Simulation summary

MgSiO$_3$ in the amorphous state, one Ar atom, min.-energy site, 1 cell, d(center–nearest atom) = 2.47 Å in pristine glass, min. contact d(Ar···O) = 2.74 Å
functional: rev-vdW-DF2 on r2SCAN+rVV10 geometries
remark: not checked against measurements; a learned potential made the glass; bonds of the glass change
E(host + dissolved gas) − E(host) − E(free gas): 0.71 eV

HfB2 (space group P6/mmm), interstitial Mn
functional: RPBE on r2SCAN geometries
remark: not checked against measurements; may not be converged with the cell's size; it pushes an atom of B off its site
solution energy of Mn relative to bulk Mn: 8.12 eV

RuTi (space group Pm-3m), Mg atom occupying a Ru lattice site, chemical potentials bounded by the elemental phases or spontaneous vacancy formation, competing compounds not considered
functional: PBEsol on r2SCAN geometries
remark: not checked against measurements
solution energy of Mg under Ru-rich conditions, relative to bulk Mg: 2.20 eV
solution energy of Mg under Ti-rich conditions, relative to bulk Mg: 0.69 eV

Ni$_3$Al (space group Pm-3m), V_Al–He complex, He coordinated by 12 Ni, vacancy formation energy included, He referenced to He gas and removed Al to elemental Al
functional: PBEsol on rescaled r2SCAN geometries
remark: not checked against measurements; run without spin, though r2SCAN would give the crystal moments
heat of solution without zero-point correction: 5.53 eV
E$_{sol}$ incl. r2SCAN ZPE: 5.61 eV

NiAl (space group Pm-3m), Os atom occupying an Al lattice site
functional: RPBE on r2SCAN geometries
remark: not checked against measurements
heat of solution of osmium (references: bulk Os and bulk Al): 2.45 eV

WC (space group P-6m2), interstitial He, most favorable site, He coordination: 3 W + 6 C, reference state: He(g)
functional: r2SCAN+rVV10 on rescaled r2SCAN geometries
remark: not checked against measurements
heat of solution without zero-point correction: 5.31 eV
E$_{sol}$ incl. r2SCAN ZPE: 5.45 eV

Nb4N3 (space group I4/mmm), Mn on Nb's site, the lowest of the inequivalent sites
functional: PBEsol on r2SCAN geometries
remark: not checked against measurements
heat of solution of manganese (references: bulk Mn and bulk Nb): 2.04 eV

Mo$_2$C (space group Pbcn), Cd atom occupying a Mo lattice site, chemical potentials bounded by the elemental phases or spontaneous vacancy formation, competing compounds not considered
functional: RPBE on r2SCAN geometries
remark: not checked against measurements
solution energy of Cd under Mo-rich conditions, relative to bulk Cd: 2.90 eV
solution energy of Cd under C-rich conditions, relative to bulk Cd: 2.62 eV

MoSi2 (space group I4/mmm), V on Mo's site, rich limits set by the pure elements or spontaneous vacancies, ignoring other compounds
functional: RPBE on r2SCAN geometries
remark: not checked against measurements; may not be converged with the cell's size
solution energy of V under Mo-rich conditions, relative to bulk V: 0.15 eV
solution energy of V under Si-rich conditions, relative to bulk V: -1.23 eV

TiB$_2$ (space group P6/mmm), interstitial Au
functional: RPBE on r2SCAN geometries
remark: not checked against measurements; may not be converged with the cell's size; it pushes an atom of B off its site
solution energy of Au relative to bulk Au: 11.05 eV

RhSi (space group Pnma), Pt atom occupying a Si lattice site, chemical potentials bounded by the elemental phases or spontaneous vacancy formation, competing compounds not considered
functional: r2SCAN
remark: not checked against measurements
solution energy of Pt under Rh-rich conditions, relative to bulk Pt: 1.35 eV
solution energy of Pt under Si-rich conditions, relative to bulk Pt: 3.05 eV

additional ruthenium atom in the amorphous MoN matrix, initial guess: largest voids, structure relaxed, mean across sites
functional: RPBE on r2SCAN geometries
remark: not checked against measurements; a learned potential made the glass
solution energy referenced to bulk Ru: 1.15 eV

MoN (space group Pnma), In atom occupying a Mo lattice site, chemical potentials bounded by the elemental phases or spontaneous vacancy formation, competing compounds not considered
functional: PBEsol on r2SCAN geometries
remark: not checked against measurements; the perfect host can distort, which makes this less sure
solution energy of In under Mo-rich conditions, relative to bulk In: 3.44 eV
solution energy of In under N-rich conditions, relative to bulk In: 2.37 eV

Ti (space group P63/mmc), interstitial Be
functional: r2SCAN
remark: not checked against measurements
solution energy of Be relative to bulk Be: 1.65 eV

TiSi$_2$ (space group Cmcm), V_Si–S complex, most stable of the nonequivalent Si vacancy sites, S with 8 Si and 4 Ti neighbors, including vacancy formation, S and Si chemical potentials set by S$_2$ gas and pure Si
functional: r2SCAN+rVV10 on rescaled r2SCAN geometries
remark: not checked against measurements
heat of solution without zero-point correction: 0.13 eV
E$_{sol}$ incl. r2SCAN ZPE: 0.15 eV

an extra Sr atom in hydrogenated amorphous silicon, with 10% H, charge 0, mean over cells' lowest sites
functional: r2SCAN
remark: not checked against measurements; a learned potential made the glass; the glass settled further in some cells
solution energy referenced to bulk Sr: -1.87 eV
solution energy referenced to the isolated Sr atom: -3.70 eV

CoAl (space group Pm-3m), P trapped at a vacancy of Al, P next to 8 Co and 6 Al, including the vacancy's formation, P taken from PH3 with release of H2, removed Al referred to the pure element
functional: r2SCAN+rVV10 on rescaled r2SCAN geometries
remark: not checked against measurements; run without spin, though r2SCAN would give the crystal moments
heat of solution without zero-point correction: 0.89 eV
E$_{sol}$ incl. r2SCAN ZPE: 0.70 eV

Ti$_2$N (space group P4$_2$/mnm), Cr atom occupying a Ti lattice site, chemical potentials bounded by the elemental phases or spontaneous vacancy formation, competing compounds not considered
functional: RPBE on r2SCAN geometries
remark: not checked against measurements
solution energy of Cr under Ti-rich conditions, relative to bulk Cr: 1.50 eV
solution energy of Cr under N-rich conditions, relative to bulk Cr: -0.27 eV

additional rhodium atom in the amorphous Al$_2$SiO$_5$ matrix, charge state 0, averaged over the lowest-energy site in each cell
functional: HSE06 on r2SCAN geometries
remark: not checked against measurements; a learned potential made the glass
solution energy referenced to the isolated Rh atom: -1.83 eV

IrSi (space group Pnma), Au on Si's site, rich limits set by the pure elements or spontaneous vacancies, ignoring other compounds
functional: optB86b-vdW on r2SCAN geometries
remark: not checked against measurements
solution energy of Au under Ir-rich conditions, relative to bulk Au: 1.91 eV
solution energy of Au under Si-rich conditions, relative to bulk Au: 3.20 eV

PtAl2 (space group Fm-3m), interstitial I, most stable site, I takes a site of Pt and pushes that atom out, I next to 8 Al and 1 Pt, host Pt displaced off the lattice sites, I taken from HI with release of H2
functional: r2SCAN
remark: not checked against measurements; the lowest interstitial has a host atom off its site, which may take a high barrier to reach; in the undisturbed crystal it would dissolve less, bind to vacancies much more strongly and perhaps move faster
heat of solution without zero-point correction: 2.36 eV
ZPE-corrected solution energy: 2.37 eV

OsAl (space group Pm-3m), In atom occupying an Os lattice site
functional: optB86b-vdW on r2SCAN geometries
remark: not checked against measurements
heat of solution of indium (references: bulk In and bulk Os): 1.24 eV

V$_2$AlC (space group P6$_3$/mmc), Li atom occupying a vanadium lattice site
functional: PBEsol on r2SCAN geometries
remark: not checked against measurements
heat of solution of lithium (references: bulk Li and bulk V): 2.06 eV

GeSe$_2$ in the amorphous state, one Xe atom, min.-energy site, 1 cell, d(center–nearest atom) = 3.31 Å in pristine glass, min. contact d(Xe···Se) = 3.61 Å
functional: r2SCAN+rVV10
remark: not checked against measurements; a learned potential made the glass
E(host + dissolved gas) − E(host) − E(free gas): -0.09 eV
ZPE correction to E$_{sol}$: 0.01 eV

interstitial metal atom, Ti, in a-SiN:H with hydrogen concentration of 20 at.%, charge state +3, E$_F$ at midgap, averaged over the lowest-energy site of each cell
functional: HSE06 on r2SCAN geometries
remark: not checked against measurements; the glass is a bond-switching model
solution energy referenced to the isolated Ti atom: -2.50 eV

SnO$_2$ in the amorphous state, one triplet O2 molecule, energetically preferred site in one glass model, centered 1.28 Å from the nearest atom of the unperturbed network, closest approach O–O at 2.34 Å
functional: r2SCAN+rVV10
remark: not checked against measurements; a learned potential made the glass; bonds of the glass change; the search can miss sites where the gas takes an electron or reacts
E(host + dissolved gas) − E(host) − E(free gas): 0.99 eV
ZPE correction to E$_{sol}$: 0.06 eV

TiAlN$_2$ (space group I4$_1$/amd), V_N–C complex, C next to 3 Al and 3 Ti, including the vacancy's formation, C taken from diamond, removed N referred to the pure element
functional: RPBE on rescaled r2SCAN geometries
remark: not checked against measurements
heat of solution without zero-point correction: 1.55 eV

W$_2$C (space group P-31m), interstitial F, most favorable position, F surrounded by 8 C and 6 W atoms, supplied by HF decomposition with H$_2$ evolution
functional: PBEsol on rescaled r2SCAN geometries
remark: not checked against measurements
heat of solution without zero-point correction: 3.22 eV
E$_{sol}$ incl. r2SCAN ZPE: 3.14 eV

WSi2 (space group I4/mmm), Rh on Si's site, rich limits set by the pure elements or spontaneous vacancies, ignoring other compounds
functional: RPBE on r2SCAN geometries
remark: not checked against measurements; may not be converged with the cell's size
solution energy of Rh under W-rich conditions, relative to bulk Rh: 1.46 eV
solution energy of Rh under Si-rich conditions, relative to bulk Rh: 1.91 eV

additional molybdenum atom in the amorphous GeS$_2$ matrix, charge state +2, E$_F$ at midgap, averaged over the lowest-energy site of each cell
functional: r2SCAN+rVV10 on r2SCAN geometries
remark: not checked against measurements; a learned potential made the glass; the guest binds to a flaw of the glass in some cells; charge or spin leaves the guest in some cells; an electronic state is unsure
solution energy referenced to bulk Mo: 1.20 eV
solution energy referenced to the isolated Mo atom: -4.79 eV

NbSi$_2$ (space group P6$_2$22), Sc atom occupying a Si lattice site
functional: PBEsol on r2SCAN geometries
remark: not checked against measurements
heat of solution of scandium (references: bulk Sc and bulk Si): 1.49 eV

additional molybdenum atom in the amorphous Ta$_3$N$_5$ matrix, charge state +5, E$_F$ at midgap, averaged over the lowest-energy site of each cell
functional: r2SCAN+rVV10 on r2SCAN geometries
remark: not checked against measurements; a learned potential made the glass
solution energy referenced to bulk Mo: -2.65 eV
solution energy referenced to the isolated Mo atom: -8.63 eV